DFT results

[DFT (r2SCAN)] amorphous 5:1:3 indium-gallium-zinc oxide, O vacancy (charge +1) (remark: not checked against measurements; a learned potential made the glass; such forms are almost never the stable ones; most sites may ionize in a larger cell; some sites aren't minima in HSE06; some sites ionize in HSE06): standard deviation of the whole ESR pattern from In, Ga and H hyperfine splittings (mean over 15 sites) = 167.8 mT, standard deviation of the whole ESR pattern from In, Ga and H hyperfine splittings (lowest of 15 sites) = 24.3 mT, standard deviation of the whole ESR pattern from In, Ga and H hyperfine splittings (highest of 15 sites) = 412.1 mT, scatter (1σ) of the standard deviation of the whole ESR pattern from In, Ga and H hyperfine splittings (over 15 sites) = 126.9 mT
[ωB97M-V//ωB97X-D3(BJ)] gas-phase dissociative ionization e⁻ + SnMe3(Me-amd) → SnMe2(Me-amd)⁺ + CH3 + 2 e⁻, Me-amd: N,N'-dimethylacetamidinato (remark: not checked against measurements): thermochemical threshold energy at 0 K = 7.68 eV
[RPBE-D3//r2SCAN+rVV10] adsorbed CH₄ on hydroxylated bixbyite-type Y₂O₃(111), 3.1 bridging OH/nm², coverage 0.52 × 10¹⁴ cm⁻², molecular state (remark: not checked against measurements): adsorption energy (negative if bound) = -0.33 eV
[r2SCAN+rVV10] perovskite SrTiO3 with 1 La for Sr and 1 Al for Ti in 4 formula units, lowest arrangement found, (110) film clamped to the lattice of SrRuO3, space group P1, pseudocubic axes a ≤ b (remark: this method missed its lab check; functionals disagree on how polar it is; for one orientation of the dopants; the cell is polar, so this may be a frozen ferroelectric's response; its symmetry isn't settled; r2SCAN+rVV10 missed a lab check of how strain shifts anatase's soft mode; omits the quantum motion that keeps real SrTiO3 non-polar): soft-mode frequency along a = 24 cm-1, soft-mode frequency along b = 63 cm-1, soft-mode frequency along c = 139 cm-1, soft-mode share of the ionic permittivity along a = 0.49, soft-mode share of the ionic permittivity along b = 0.21, soft-mode share of the ionic permittivity along c = 0.44
[PBEsol ΔSCF on r2SCAN+rVV10 geometries] (101) surface of α-cristobalite SiO₂ with a single-silanol density of 4.9 nm⁻², Si atom (in Cl5Si2; bonded to 3 Cl and Si) of the adsorbed product of the step O-H* + Si2Cl6 → O-Si(SiCl3)Cl2* + HCl (SiCl3 = trichlorosilyl), surface concentration Γ = 0.61 nm⁻² (remark: not checked against measurements; the product may have lower forms): core-level Si 2p3/2 binding-energy shift (relative to Si bonded to 3 Cl and Si in gaseous Si2Cl6) = -0.45 eV
[CCSD(T)//ωB97X-D3(BJ)] gas-phase electron-impact dissociative ionization e + SiCl(OH)₂ → SiCl(OH)⁺ + OH + 2e (remark: not checked against measurements): thermochemical threshold energy at 0 K = 12.87 eV
[RPBE on rescaled r2SCAN geometries] Mo (Im-3m), free-standing 1.1 nm thick (100) film, 7 atomic layers, with 10.1 H atoms/nm² adsorbed in an ordered layer on the top face (remark: this method missed its lab check on elements' work functions): work function (mean of the top and bottom faces) = 4.13 eV
[HSE06 (relaxed in HSE06)] low-density amorphous InGaZnO₄ (5.53 g/cm³) with one O atom replaced by Cl, mean across sites, EF at CBM, reservoirs ½Cl₂ and ½O₂ (remark: a learned potential made the glass; not checked against measurements): formation energy (charge +1) = 1.62 eV